Simulation summary

Experimentally, K2MnF5 (phase not stated) has a density of 2.985 g/cm³ (298 K). Within HSE06, K2MnF5 (P4/mmm) (remark: not the ground state) is found to have a density ρ of 2.661 g/cc, a mean nearest-neighbor separation of 2.154 Å, a cell parameter a of 5.882 Å, a c of 4.115 Å and an average distance d$_{avg}$ from K to the 10 nearest atoms of 2.935 Å.
Within HSE06, MgCu2SiTe4 (Pmn21) is found to have a density ρ of 5.114 g/cc, a mean nearest-neighbor separation of 2.572 Å, a cell parameter a of 8.634 Å, a b-axis lattice constant of 7.359 Å, a c of 7.051 Å and an average distance d$_{avg}$ from Te to the 4 nearest atoms of 2.636 Å.
LuSbO4 (P4/nbm) was studied in r2SCAN, where its density ρ equals 8.345 g/cc, its mean nearest-neighbor separation equals 1.982 Å, its cell parameter a equals 5.341 Å, its c equals 5.034 Å and its average distance d$_{avg}$ from Sb to the 4 nearest atoms equals 1.915 Å.
Within r2SCAN, B2 Cu2 Hg3 Se8 Zn1 (C2) is found to have a density ρ of 6.914 g/cc, a mean nearest-neighbor separation of 2.257 Å, a cell parameter a of 8.095 Å, a b-axis lattice constant of 10.61 Å, a c of 8.099 Å and a β (conventional cell) of 90.04 degrees.
Within r2SCAN, AgHg2GaSe4 (Ama2) is found to have a density ρ of 6.823 g/cc, a mean nearest-neighbor separation of 2.501 Å, a cell parameter a of 8.481 Å, a b-axis lattice constant of 8.506 Å, a c of 12.07 Å and an average distance d$_{avg}$ from Ga to the 4 nearest atoms of 2.432 Å.
Cu4 In2 Sb1 Sn1 (Pm) was studied in PBEsol, where its density ρ equals 8.550 g/cc, its mean nearest-neighbor separation equals 2.594 Å, its cell parameter a equals 5.216 Å, its b-axis lattice constant equals 4.063 Å, its c equals 6.637 Å and its β (conventional cell) equals 90.19 degrees.
Mo2 Nb1 Pt8 V1 (Fmmm) was studied in r2SCAN, where its density ρ equals 17.32 g/cc, its mean nearest-neighbor separation equals 2.738 Å, its cell parameter a equals 5.516 Å, its b-axis lattice constant equals 7.881 Å, its c equals 16.73 Å and its average distance d$_{avg}$ from Nb to the 12 nearest atoms equals 2.778 Å.
Within r2SCAN, Co1 Fe1 Ni6 Pt6 (Cm) is found to have a density ρ of 14.82 g/cc, a mean nearest-neighbor separation of 2.516 Å, a cell parameter a of 29.72 Å, a b-axis lattice constant of 2.680 Å, a c of 4.611 Å and a β (conventional cell) of 92.56 degrees.
NaLi3C4N4 (Pm) was studied in PBEsol, where its density ρ equals 1.055 g/cc, its mean nearest-neighbor separation equals 1.499 Å, its cell parameter a equals 6.990 Å, its b-axis lattice constant equals 3.752 Å, its c equals 8.898 Å and its β (conventional cell) equals 94.20 degrees.
Mg2Zr6Co5Ru3 (Pm) was studied in r2SCAN, where its density ρ equals 7.700 g/cc, its mean nearest-neighbor separation equals 2.705 Å, its cell parameter a equals 7.785 Å, its b-axis lattice constant equals 4.498 Å, its c equals 7.796 Å and its β (conventional cell) equals 109.4 degrees.
Pd4 S7 Se1 (P3m1) was studied in r2SCAN+D3(BJ), where its density ρ equals 5.709 g/cc, its mean nearest-neighbor separation equals 2.400 Å, its cell parameter a equals 7.159 Å, its c equals 4.777 Å, its average distance d$_{avg}$ from Se to the 3 nearest atoms equals 2.499 Å and its average distance d$_{avg}$ from S to the 3 nearest atoms equals 2.396 Å.
Within r2SCAN, Nb5 Ni9 Ti1 (Cm) is found to have a density ρ of 8.677 g/cc, a mean nearest-neighbor separation of 2.522 Å, a cell parameter a of 8.484 Å, a b-axis lattice constant of 11.02 Å, a c of 6.007 Å and a β (conventional cell) of 134.8 degrees.
Sr2PdAg3Ga4 (P-4m2) was studied in r2SCAN, where its density ρ equals 6.873 g/cc, its mean nearest-neighbor separation equals 2.766 Å and its average distance d$_{avg}$ from Sr to the 18 nearest atoms equals 3.530 Å.
Co4 Fe4 Pt1 (Imm2) was studied in PBEsol, where its density ρ equals 10.58 g/cc, its mean nearest-neighbor separation equals 2.467 Å, its cell parameter a equals 3.507 Å, its b-axis lattice constant equals 7.634 Å, its c equals 7.671 Å and its average distance d$_{avg}$ from Co to the 12 nearest atoms equals 2.519 Å.
Cu2 Mn2 N1 (P4/mmm) was studied in r2SCAN, where its density ρ equals 6.981 g/cc, its mean nearest-neighbor separation equals 2.113 Å, its average distance d$_{avg}$ from Cu to the 2 nearest atoms equals 1.960 Å and its average distance d$_{avg}$ from Mn to the 2 nearest atoms equals 2.351 Å.
Co5 Rh3 Ru1 (Fmm2) was studied in r2SCAN, where its density ρ equals 10.37 g/cc, its mean nearest-neighbor separation equals 2.555 Å, its cell parameter a equals 3.610 Å, its b-axis lattice constant equals 11.16 Å, its c equals 11.19 Å and its average distance d$_{avg}$ from Rh to the 12 nearest atoms equals 2.618 Å.
Within PBEsol, Hg1 Mg1 S1 Te3 Zn2 (Pm) is found to have a density ρ of 5.641 g/cc, a mean nearest-neighbor separation of 2.521 Å, a cell parameter a of 7.441 Å, a b-axis lattice constant of 4.321 Å, a c of 7.446 Å and a β (conventional cell) of 108.7 degrees.
Na3Li2SbO5 (Cm) was studied in HSE06, where its density ρ equals 3.553 g/cc, its mean nearest-neighbor separation equals 2.042 Å, its cell parameter a equals 10.29 Å, its b-axis lattice constant equals 4.191 Å, its c equals 6.412 Å and its β (conventional cell) equals 105.9 degrees.
Bi2 Ca1 O6 Sr1 (R3) was studied in PBEsol, where its density ρ equals 6.960 g/cc, its mean nearest-neighbor separation equals 2.199 Å, its cell parameter a equals 6.015 Å, its c equals 14.65 Å, its average distance d$_{avg}$ from Sr to the 6 nearest atoms equals 2.644 Å and its average distance d$_{avg}$ from Ca to the 6 nearest atoms equals 2.420 Å.
Within HSE06, O4 Si1 Sn1 (P6$_{3}$) is found to have a density ρ of 2.981 g/cc, a mean nearest-neighbor separation of 1.663 Å, a cell parameter a of 5.382 Å, a c of 9.360 Å, an average distance d$_{avg}$ from Si to the 4 nearest atoms of 1.617 Å and an average distance d$_{avg}$ from Sn to the 4 nearest atoms of 1.916 Å.
La4 O10 Pb1 Sn1 (P2/m) was studied in HSE06, where its density ρ equals 7.851 g/cc, its mean nearest-neighbor separation equals 2.237 Å, its cell parameter a equals 6.589 Å, its b-axis lattice constant equals 3.416 Å, its c equals 9.790 Å and its β (conventional cell) equals 91.07 degrees.
Zn8Se4TeS3 (R3m) was studied in HSE06, where its density ρ equals 4.878 g/cc, its mean nearest-neighbor separation equals 2.411 Å, its cell parameter a equals 7.996 Å, its c equals 19.60 Å, its average distance d$_{avg}$ from Te to the 4 nearest atoms equals 2.574 Å and its average distance d$_{avg}$ from S to the 4 nearest atoms equals 2.391 Å.
VSe$_{2}$ (vanadium diselenide) (C2/m) was studied in r2SCAN+D3(BJ), where its density ρ equals 5.963 g/cc, its mean nearest-neighbor separation equals 2.418 Å, its cell parameter a equals 13.23 Å, its b-axis lattice constant equals 3.325 Å, its c equals 8.447 Å and its β (conventional cell) equals 110.0 degrees.
Ba8GaFe3Se4 (Cm) was studied in r2SCAN, where its density ρ equals 4.661 g/cc, its mean nearest-neighbor separation equals 3.074 Å, its cell parameter a equals 9.546 Å, its b-axis lattice constant equals 9.047 Å, its c equals 13.84 Å and its β (conventional cell) equals 99.94 degrees.
Fe1 Ga2 Ru3 (Amm2) was studied in r2SCAN, where its density ρ equals 10.32 g/cc, its mean nearest-neighbor separation equals 2.565 Å, its average distance d$_{avg}$ from Fe to the 10 nearest atoms equals 2.658 Å and its average distance d$_{avg}$ from Ru to the 10 nearest atoms equals 2.665 Å.
Al1 Cd2 In3 O8 (R$\bar{3}$m) was studied in HSE06, where its density ρ equals 6.632 g/cc, its mean nearest-neighbor separation equals 2.059 Å, its cell parameter a equals 6.414 Å, its c equals 15.27 Å, its average distance d$_{avg}$ from In to the 6 nearest atoms equals 2.168 Å and its average distance d$_{avg}$ from Al to the 6 nearest atoms equals 1.978 Å.
Within r2SCAN, TlKS (Pnma) is found to have a density ρ of 5.003 g/cc, a mean nearest-neighbor separation of 2.950 Å, a cell parameter a of 7.293 Å, a b-axis lattice constant of 4.831 Å, a c of 10.38 Å and an average distance d$_{avg}$ from Tl to the 13 nearest atoms of 3.658 Å.
Sc2Pd8Zn2In3Ga (Immm) was studied in r2SCAN, where its density ρ equals 9.446 g/cc, its mean nearest-neighbor separation equals 2.730 Å, its cell parameter a equals 6.177 Å, its b-axis lattice constant equals 6.651 Å, its c equals 12.72 Å and its average distance d$_{avg}$ from Ga to the 8 nearest atoms equals 2.704 Å.
Hf3 Rh6 Ti1 Y2 (I4mm) was studied in r2SCAN, where its density ρ equals 10.70 g/cc, its mean nearest-neighbor separation equals 2.764 Å, its cell parameter a equals 4.524 Å, its c equals 20.90 Å, its average distance d$_{avg}$ from Hf to the 8 nearest atoms equals 2.751 Å and its average distance d$_{avg}$ from Ti to the 8 nearest atoms equals 2.731 Å.
Within HSE06, As1 Bi2 Ru6 Sb1 Ti4 (Cm) is found to have a density ρ of 10.11 g/cc, a mean nearest-neighbor separation of 2.559 Å, a cell parameter a of 14.19 Å, a b-axis lattice constant of 4.378 Å, a c of 7.595 Å and a β (conventional cell) of 100.3 degrees.
Fe1 N3 Pt3 Ti6 V2 (C2/m) was studied in r2SCAN, where its density ρ equals 9.087 g/cc, its mean nearest-neighbor separation equals 2.138 Å, its cell parameter a equals 9.696 Å, its b-axis lattice constant equals 5.821 Å, its c equals 6.953 Å and its β (conventional cell) equals 93.13 degrees.
Within r2SCAN, As4 Mo1 Nb2 Ta1 (P1) is found to have a density ρ of 9.231 g/cc, a mean nearest-neighbor separation of 2.592 Å, a cell parameter a of 4.857 Å, a b-axis lattice constant of 4.858 Å, a c of 6.300 Å and an average distance d$_{avg}$ from Mo to the 6 nearest atoms of 2.598 Å.